{"formula": "SiC", "sg": "P63mc, no. 186", "case": "basal 30° Shockley partial, 4H polytype, Burgers vector 1/3⟨1-100⟩, line along ⟨11-20⟩, glide plane (0001), core structure: shuffle set, without the glide set's core column, dipole array with cores 17 Å apart", "xc": "DFT-r2SCAN", "remark": "not checked against measurements; the cell has little or no gap, so it may not be converged", "smallest Si-C bond distance at the Si core [Å]": 1.84, "d_max(Si–C) at the Si core [Å]": 1.95}